{"compound": "LaNaCs2P2", "space_group": "P4_2/nmc, tetragonal", "method": "HSE06", "theoretical band gap [eV]": 2.10}
{"compound": "CaAlTiN3", "space_group": "P63mc", "method": "PBE", "theoretical band gap [eV]": 0.94}